Computed values

With PBEsol on rescaled r²SCAN geometries, we obtain for a pair of substitutional Si and S atoms on the Cu sublattice of Cu in Fm-3m (supercell of 108 sites, pair distance 3.79 Å, ideal sites 3.57 Å apart, 4 shared host neighbours) (remark: the same calculation in r2SCAN missed its lab check on indium's pairs in Cu and Ag) a binding energy (positive for attraction) of 0.014 eV.